With r²SCAN, we obtain for B$_{2}$Ir$_{2}$NSr in No. 139 (at 5 GPa) a N(E) within ~0.2 eV of E$_{F}$ of 0.261 states/eV per atom.
Calculations on CaRh2TlPb in I4mm (at 5 GPa) with PBEsol yield a N(E) within ~0.2 eV of E$_{F}$ of 0.432 states/eV per atom.
With r²SCAN, we obtain for CNNb$_{2}$Zr$_{2}$ in No. 156 (in the unit cell of Ta$_{2}$Nb$_{2}$CN) a N(E) within ~0.2 eV of E$_{F}$ of 0.513 states/eV per atom.
With rVV10, we obtain for Pt$_{2}$SSe$_{5}$Zr in No. 156 (under uniaxial strain of +2.25% in the [0001] direction, other dimensions fixed) a N(E) within ~0.2 eV of E$_{F}$ of 0.127 states/eV per atom, a strain energy per atom of 1.330 meV atom⁻¹ and a uniaxial stress (+ tensile, − compressive) of 0.803 GPa.
With LDA, we obtain for rock-salt indium monophosphide in No. 225 a N(E) within ~0.2 eV of E$_{F}$ of 0.514 states/eV per atom and a ⟨v$_{F}$⟩ of 7.844 10⁵ m/s.
Calculations on InNi$_{4}$Sb in No. 12 with r2SCAN+rVV10 yield a N(E) within ~0.2 eV of E$_{F}$ of 0.596 states/eV per atom.
Calculations on BaCuNiSi in No. 187 with rev-vdW-DF2 yield a N(E) within ~0.2 eV of E$_{F}$ of 0.589 states/eV per atom.
Calculations on Ba$_{2}$MnSe$_{6}$Ti in No. 164 (+2.25% (0001) biaxial strain, out-of-plane dimension fixed) with HSE06 (remark: not the ground state) yield a N(E) within ~0.2 eV of E$_{F}$ of 0.086 states/eV per atom, a spin polarization near E$_{F}$ of 89.26 %, a highest spin moment of any atom of 3.716 μ_B, a strain energy per atom of 6.932 meV atom⁻¹ and a mean biaxial stress (tension positive) of 1.825 GPa.
With LDA, we obtain for AuPdPtSn$_{2}$ in No. 156 a N(E) within ~0.2 eV of E$_{F}$ of 0.337 states/eV per atom.
With AM05, we obtain for Ru$_{2}$ScZr in No. 225 a N(E) within ~0.2 eV of E$_{F}$ of 0.420 states/eV per atom and a ⟨v$_{F}$⟩ of 6.690 10⁵ m/s.
Calculations on MgScZr$_{2}$ in No. 99 with LDA yield a N(E) within ~0.2 eV of E$_{F}$ of 1.209 states/eV per atom and a ⟨v$_{F}$⟩ of 1.910 10⁵ m/s.
Calculations on Pt$_{2}$S$_{2}$Se$_{4}$Zr in No. 156 with HSE06+D3(BJ) yield a N(E) within ~0.2 eV of E$_{F}$ of 0.102 states/eV per atom, a Hill shear modulus of 41.66 GPa, an isotropic Young's modulus in the Voigt–Reuss–Hill (VRH) scheme of 100.8 GPa, an elastic stiffness coefficient c$_{11}$ of 182.5 GPa, an elastic stiffness coefficient c$_{12}$ of 48.88 GPa and an elastic stiffness coefficient c$_{13}$ of 26.16 GPa.
Calculations on Al$_{3}$CuY$_{2}$ in No. 8 with vdW-DF3-opt2 yield a N(E) within ~0.2 eV of E$_{F}$ of 0.670 states/eV per atom.
Calculations on Sn2GeSi2 in R-3m (+0.8% biaxial strain in the (0001) plane) with mBEEF yield a N(E) within ~0.2 eV of E$_{F}$ of 0.069 states/eV per atom.
Calculations on ZrTiSi in P-62m with r²SCAN yield a N(E) within ~0.2 eV of E$_{F}$ of 0.580 states/eV per atom.
Calculations on Cu2HgSnSe3Te in Cm (-1% biaxial strain in the (010) plane) with r2SCAN+D3(BJ)-ATM yield a N(E) within ~0.2 eV of E$_{F}$ of 0.059 states/eV per atom, a strain energy per atom of 1.575 meV atom⁻¹ and a mean biaxial stress (tension positive) of -0.975 GPa.
With vdW-DF3-opt2, we obtain for Hf$_{3}$Sc$_{2}$Zn in No. 123 a N(E) within ~0.2 eV of E$_{F}$ of 1.117 states/eV per atom.
With LDA, we obtain for CSbV$_{2}$ in No. 194 a N(E) within ~0.2 eV of E$_{F}$ of 1.015 states/eV per atom.
With PBEsol, we obtain for CIr$_{3}$Sc in No. 221 a N(E) within ~0.2 eV of E$_{F}$ of 0.504 states/eV per atom, a Hill shear modulus of 83.40 GPa, an isotropic Young's modulus in the Voigt–Reuss–Hill (VRH) scheme of 227.4 GPa, an elastic stiffness coefficient c$_{11}$ of 395.8 GPa, an elastic stiffness coefficient c$_{12}$ of 218.9 GPa and an elastic stiffness coefficient c$_{44}$ of 80.19 GPa.
With HSE06, we obtain for AsGeNb in No. 129 a N(E) within ~0.2 eV of E$_{F}$ of 0.202 states/eV per atom.
Calculations on SeTeZr in No. 164 with LDA+SOC yield a N(E) within ~0.2 eV of E$_{F}$ of 0.270 states/eV per atom.
With r2SCAN-L, we obtain for B2 MnNi (uniaxially strained by +0.8% along [110]) a N(E) within ~0.2 eV of E$_{F}$ of 0.661 states/eV per atom, a ⟨v$_{F}$⟩ of 3.479 10⁵ m/s, a spin polarization near E$_{F}$ of -55.19 %, a highest spin moment of any atom of 3.697 μ_B, a strain energy per atom of 0.620 meV atom⁻¹ and a uniaxial stress (+ tensile, − compressive) of -0.341 GPa.
With HSE06, we obtain for ScPt2Ni in P4/mmm a N(E) within ~0.2 eV of E$_{F}$ of 0.320 states/eV per atom, a spin polarization near E$_{F}$ of -60.31 %, a Hill shear modulus of 95.69 GPa, an isotropic Young's modulus in the Voigt–Reuss–Hill (VRH) scheme of 244.8 GPa, an elastic stiffness coefficient c$_{11}$ of 328.8 GPa and an elastic stiffness coefficient c$_{12}$ of 93.56 GPa.
With BEEF-vdW, we obtain for C$_{3}$Mo$_{2}$SiZr$_{2}$ in No. 44 a N(E) within ~0.2 eV of E$_{F}$ of 0.551 states/eV per atom.
With HSEsol, we obtain for PtRhVW in No. 47 a N(E) within ~0.2 eV of E$_{F}$ of 0.385 states/eV per atom, a ⟨v$_{F}$⟩ of 7.453 10⁵ m/s, a Hill shear modulus of 182.2 GPa, an isotropic Young's modulus in the Voigt–Reuss–Hill (VRH) scheme of 459.9 GPa, a Hill-averaged Poisson ratio of 0.262 and a longitudinal wave speed c$_{L}$ in a polycrystal of 5.949 km s⁻¹.
Calculations on Co$_{2}$In$_{3}$Mn in No. 65 with LDA yield a N(E) within ~0.2 eV of E$_{F}$ of 0.854 states/eV per atom, a spin polarization near E$_{F}$ of -48.91 % and a highest spin moment of any atom of 2.975 μ_B.
With PBEsol, we obtain for Ba$_{2}$Bi in No. 139 a N(E) within ~0.2 eV of E$_{F}$ of 0.720 states/eV per atom.
Calculations on C$_{5}$Mo$_{2}$Si$_{3}$ in No. 160 (biaxially strained by +1% in the (0001) plane) with HISS yield a N(E) within ~0.2 eV of E$_{F}$ of 0.275 states/eV per atom, a strain energy per atom of 3.482 meV atom⁻¹ and a mean biaxial stress (tension positive) of 5.122 GPa.
With WC, we obtain for ε-Ag$_{3}$Sn (+2% (001) biaxial strain, out-of-plane dimension fixed) a N(E) within ~0.2 eV of E$_{F}$ of 0.264 states/eV per atom.
Calculations on Pd$_{3}$Pt$_{4}$Si in No. 139 with LDA yield a N(E) within ~0.2 eV of E$_{F}$ of 1.014 states/eV per atom.
With PBEsol, we obtain for Nb$_{5}$Ta$_{3}$ in No. 123 a N(E) within ~0.2 eV of E$_{F}$ of 1.479 states/eV per atom.
With r2SCAN-L, we obtain for vanadium(II) oxide (VO) in No. 129 (under +1.5% shear between [100] and [001]) a N(E) within ~0.2 eV of E$_{F}$ of 0.711 states/eV per atom, a ⟨v$_{F}$⟩ of 3.503 10⁵ m/s, a strain energy per atom of -0.227 meV atom⁻¹ and a τ of -0.197 GPa.